First-principles data

Within DFT (PBEsol), HfZr2N3 (P-6m2) is found to have an intrinsic resistivity at 300 K of 16 μΩ-cm. Ga$_{3}$NAs$_{2}$ (P3m1) (under an applied pressure of 1.5 GPa) was studied in DFT (PBEsol) (remark: doubtful), where its intrinsic resistivity at 300 K equals 83 μΩ-cm.